Crystal & Case & Functional & Remark & Result \\
\hline
Si(100)-2×1 with the dangling bond of every dimer atom saturated by one H & etch step F2(g) → F (on the site's neighbour Si) + F (on the site's neighbour Si), with the surface's Si-Si and Si-Si parted (the first reaction of F2 near the C-Si back bond of (*Si)2(*SiH)CH; C in place of the reacting Si atom), supercell cross-section 1.18 nm² & r2SCAN+rVV10 & - & zero-point correction to the reaction energy (from the separated reactants to the product) 0.05 eV \\
α-AlF$_{3}$(01-12), five-coordinated site & ligand transfer F* + Zn(C2H5)2 → C2H5* + ZnF(C2H5), which hands C2H5 to a top Al atom (originally bonded to 5 F), 1.92 nm^2 surface supercell & r2SCAN+rVV10 & the product has a lower form & zero-point correction to the reaction energy (from the separated reactants to the separated products) 0.01 eV \\
diamond(111) with every top-layer C capped by a single H & etch step (*C)3CH + Cl(g) → (*C)3C• + HCl(g) (Cl• taking H), 0.88 nm^2 surface supercell & r2SCAN+rVV10 & without the halogen atom's spin-orbit coupling & zero-point correction to the reaction energy (from the separated reactants to the separated products) -0.16 eV \\
La$_{2}$Si$_{2}$O$_{7}$ glass & reaction Si-O + HF → Si-F + H-O of one molecule with one Si-O bond, at one 1.61 Å bond between the attacked Si (bonded to 4 O) and the leaving O (bonded to 1 Si and 2 La, at 121° and 125° to the bond), selected for its low transition state & r2SCAN+rVV10 & a learned potential made the glass; other bonds change too; the attacked bond doesn't fully break & zero-point correction to the reaction energy (from the free gas and the empty glass) 0.11 eV \\
(110) surface of germanium with one F atop every top-layer Ge atom & etch step (*Ge)(*GeF)GeF2 + Cl2(g) → (*Ge)GeClF2 + *GeClF (Cl2 breaking the Ge-Ge chain bond; once the site has reacted with 1 F2), 1.36 nm^2 surface supercell & r2SCAN+rVV10 & - & zero-point correction to the reaction energy (from the separated reactants to the product) 0.05 eV \\
InGaZnO$_{4}$ glass & reaction In-O + H2S → In-SH + H-O of one molecule with one In-O bond, at one 2.09 Å bond chosen for a low-lying TS, where the attacked In has 5 O neighbors and the leaving O has 1 Zn and 2 In, at 93° and 132° to the bond & r2SCAN+rVV10 & a learned potential made the glass; other bonds change too; the molecule falls apart with next to no barrier; includes a lasting rearrangement of the glass & zero-point correction to the reaction energy (from the free gas and the empty glass) 0.17 eV \\
hydroxylated bixbyite In2O3(111), with 3.4 bridging OH per nm² & reaction OH* + AcOH → OAc* + H2O (surface group's replacement), 1.78 nm² cell & r2SCAN+rVV10 & the product isn't quite the equation's & zero-point correction to the reaction energy (from the separated reactants to the separated products) -0.08 eV \\
Zr$_{2}$Al$_{2}$O$_{7}$ glass & reaction Al-O + H2 → Al-H + H-O of one molecule with one Al-O bond, for cleavage of one 1.81 Å bond chosen for its low final-state energy, with attack on Al bound to 5 O and the leaving O bridging 2 Al and 1 Zr at 104° and 136° to the cleaved bond & r2SCAN+rVV10 & a learned potential made the glass; other bonds change too; the attacked bond doesn't fully break & zero-point correction to the reaction energy (from the free gas and the empty glass) 0.27 eV \\